According to rev-vdW-DF2, the band of the antisymmetric Si-N stretch of NH2 bonded to two Si (one mode per cell) at the reacting site after the step N-MoCl4* + NH3 → N-MoCl3(NH2)* + HCl (earlier: MoCl5 binds at N-H and loses Cl as HCl; one surface proton had also moved) on (0001)-oriented β-Si3N4 with 6.0 NH2 and 6.0 NH surface species per nm² (cell covering 1.5 square nanometres) (remark: the product may have lower forms) has an average length of the stretching bonds of 1.829 angstrom.
According to r2SCAN-D4//ωB97X-D3(BJ), the gas-phase protolysis Al(CH3CH(CH3)O)(CH3)2 + CH3SH → Al(CH3CH(CH3)O)(CH3S)(CH3) + CH4 has a H(products) − H(reactants) at 298 K of -109.6 kJ/mol.